Computed values

| Compound | Case | Method | Remark | ΔG$_{rxn}$ at 25 °C [kJ mol⁻¹] | Change in electronic energy on reaction [kJ mol⁻¹] |
|---|---|---|---|---|---|
| the aqueous reaction NH2OH + Si(OH)(OSiH3)3 → Si(ONH2)(OSiH3)3 + H2O | undissociated molecules at 1 mol/L in pure water, no explicit solvent | ωB97M-V/SMD//B3LYP-D4 | checked against only a few measurements | 11.5 | -5.7 |